Task: estimate the HSE06 result for a Ge dopant on an Al site neighboring an Y dopant on an Al site in wurtzite aluminium nitride (P63mc) (charge 0, spin 1/2, about C1 symmetry, nucleus: Al with 4 N at 1.87 to 1.90 Å, 3.17 Å from the atom with the most spin) (remark: this charge is never the stable one; the isotropic part lacks core polarization).
Answer: principal ²⁷Al hyperfine value (smallest in size) 18.7 MHz, principal ²⁷Al hyperfine value (middle in size) 19.1 MHz and principal ²⁷Al hyperfine value (largest in size) 23.8 MHz

Q: What does ωB97M-V//ωB97X-D3(BJ) give for the gas-phase abstraction Ti(N(CH3)2)2Cl2 + CH3 → Ti(N(CH3)2)2Cl + CH3Cl (remark: this method missed its lab check on transition metals' reaction enthalpies)?
A: The reaction enthalpy at 298 K is 66.1 kJ/mol, the Gibbs energy of reaction at 100 °C and 1 bar is 61.0 kJ/mol, the Gibbs energy of reaction at 200 °C and 1 bar is 60.3 kJ/mol, the Gibbs energy of reaction at 300 °C and 1 bar is 59.9 kJ/mol and the Gibbs energy of reaction at 400 °C and 1 bar is 59.7 kJ/mol.

Task: estimate the PBEsol (partly with r2SCAN force constants) + T-matrix and Boltzmann transport result for S on Ge's site in diamond-cubic Ge (Fd-3m) (charge +2, no free-carrier scattering) (remark: the same calculation in r2SCAN missed its lab check on dopants that give free carriers; from a small supercell, whose images affect the defect strongly; the host's gap nearly or wholly closes in this functional; the force constants are rough; sensitive to a small gap between the defect's levels).
Answer: threshold defect concentration (lowering the lattice thermal conductivity at 300 K by 10%) 3.8e+19 cm⁻³ and threshold defect concentration (lowering the lattice thermal conductivity at 300 K by 50%) 5.8e+20 cm⁻³

Task: estimate the harmonic transition-state theory on r2SCAN+rVV10//rev-vdW-DF2 result for Si2H6(ads) → SiH3SiH2(ads) + H(ads) on Me-amd-precovered (3.2 nm⁻²) Co/Si-terminated CoSi(100) (1.56 nm² cell, Me-amd: N,N'-dimethylacetamidinate) (remark: the same calculation in rev-vdW-DF2 missed its lab check on clean surfaces' barriers; the layer rearranges into a lower form than its reference; the layer has a lower arrangement that the search missed; the slab's lower magnetic state isn't used).
Answer: log10 of the backward rate constant in s⁻¹ (300 °C, per site at unit coverages) 12.1

Task: estimate the transition-state theory with Eckart tunneling on r2SCAN-D4//ωB97X-D3(BJ) result for the gas-phase protolysis Ru(CH3)Cp(CO)2 + CH3CH2OH → Ru(CH3CH2O)Cp(CO)2 + CH4 (remark: the same calculation in ωB97M-V missed its lab check on rates; another path may be far faster).
Answer: log10 of the rate constant in cm³ molecule⁻¹ s⁻¹ (100 °C, high-pressure limit) -39.1, log10 of the rate constant in cm³ molecule⁻¹ s⁻¹ (200 °C, high-pressure limit) -34.0, log10 of the rate constant in cm³ molecule⁻¹ s⁻¹ (300 °C, high-pressure limit) -30.7 and log10 of the rate constant in cm³ molecule⁻¹ s⁻¹ (400 °C, high-pressure limit) -28.3

Q: What does r2SCAN+rVV10//rev-vdW-DF2 give for the reaction H2* + I* → HI* + H* on Al/Cu-terminated η2-CuAl(001) (axes b < c < a) (remark: not checked against measurements)?
A: The reaction energy (each species adsorbed separately) is 1.43 eV.

Task: estimate the RPBE on r2SCAN geometries result for the recoil ejection of Mo from the surface of S/Mo(100) at a coverage of 10.1 atoms/nm² (kick along the outward normal to the Mo atom, which has 9 Mo-Mo and 4 Mo-S bonds to the surface and lies 1.56 Å below the highest atom, 0.79 nm² cell at 0 K) (remark: the same calculation in r2SCAN missed its lab check on differences between elements' cohesive energies).
Answer: frozen-atom removal energy (to take neutral Mo far away with every atom frozen) 6.96 eV

Q: What does r²SCAN give for interstitial O near the SiO2/Si0.75Ge0.25(110) interface, with the Si0.75Ge0.25 strained to Si (0.3 Å into the Si0.75Ge0.25 from interface 1, bonded to 2 Si at charge 0, bonded to 2 Si at charge -2) (remark: one site in one model; its rebonding leaves an atom further out short of a bond; the same calculation in HSE06 missed its lab check)?
A: The effective correlation energy U (charge -1) is -2.84 eV.

Q: What does DD-r2SCAN give for a C dopant on a Si site neighboring a Ge dopant on a Si site in α-quartz silicon(IV) oxide (net spin 1 μB at charge +1 and 0 μB at charge 0) (remark: other motions may carry the capture; one vibration describes it poorly; the carrier changes its orbital on the way; such barriers missed their lab check, and real ones can be far lower)?
A: The Marcus capture barrier (electron capture at charge +1) is 2.40 eV.

Q: What does r2SCAN-D4//ωB97X-D3(BJ) give for the gas-phase reaction TaCl5 + CH3CH2OH → Ta(CH3CH2O)Cl4 + HCl (remark: the same calculation in ωB97M-V missed its lab check on transition metals' reaction enthalpies)?
A: The reaction enthalpy at 298 K is -37.0 kJ/mol.

Q: What does LAK on r2SCAN geometries give for an O atom (bonded to 3 Ga at 1.86 to 2.32 Å) in amorphous indium-gallium oxide (1:5 In:Ga) (defect-free, quenched sample 5) (remark: such values missed their lab check; a learned potential made the glass; the sign means little, as η is near 1)?
A: The quadrupole coupling C_Q of ¹⁷O is 4.74 MHz.

Q: What does HSE06 give for Ti on Zn's site in zinc-blende ZnSe (F-43m) (net spin 1 μB at charge +1 and 2 μB at charge 0) (remark: such values missed their lab check)?
A: The emission width at 0 K (electron capture at charge +1) is 0.20 eV and the emission width at 0 K (hole capture at charge 0) is 0.20 eV.